First-principles data

## Cd3HgSe2Te2 [Amm2, No. 38], neutral selenium antisite on the mercury site, 32-atom supercell, referenced to the pure elements
GGA-PBEsol results
defect formation energy: 1.50 eV

## Ag8CuIn3 [P3m1, No. 156], neutral silver antisite on the copper site, 48-atom supercell, referenced to the pure elements
PET-OMat-S (machine-learned potential) results
defect formation energy: -0.31 eV